PBEsol gives hexagonal GeHfO4 (P63mc, no. 186) an average ε_∞ of 2.319, a directionally averaged long-wavelength refractive index of 1.523, a birefringence (n_e − n_o) of 0.002 and a lowest q = 0 optical phonon frequency ν_opt (minus sign if imaginary) of -27.45 1/cm.
PBEsol gives YGa2N3 (P21/m) (remark: doubtful) an average ε_∞ of 7.452 and a directionally averaged long-wavelength refractive index of 2.730.
PBEsol gives cubic SrS (Fm-3m, no. 225) (on the lattice of CaS) an average ε_∞ of 5.506, a directionally averaged long-wavelength refractive index of 2.346 and a birefringence (n_e − n_o) of 0.000. As measured, unstrained SrS (B1, Fm-3m) has a refractive index of 2.107 (at 589 nm). As measured, unstrained SrS (rock-salt, Fm-3m) has an electronic permittivity of 4.36.
r2SCAN+D3(BJ) predicts that gamma-Ge3N4 (Fd-3m, no. 227) has an average ε_∞ of 6.357.
PBEsol gives O3-NaCoO2 (R-3m) (-4.5% uniaxial strain along [0001]) (remark: doubtful) an average ε_∞ of 8.441 and a directionally averaged long-wavelength refractive index of 2.905.
r2SCAN gives B3 AlSb (+1.5% uniaxial strain along [001]) an average ε_∞ of 10.18. Experimentally, unstrained AlSb (cubic, F-43m) has an electronic permittivity of 10.24.
PBE predicts that zincblende ZnTe (-1.5% uniaxial strain along [110]) (remark: doubtful) has an average ε_∞ of 9.097. When unstrained ZnTe (F-43m) is measured, the electronic permittivity is 7.3 (optical dielectric constant).
PBEsol predicts that trigonal CaCd2P2 (P-3m1, no. 164) (+1.6% uniaxial strain along [11-20]) (remark: doubtful) has an average ε_∞ of 12.30 and a directionally averaged long-wavelength refractive index of 3.508.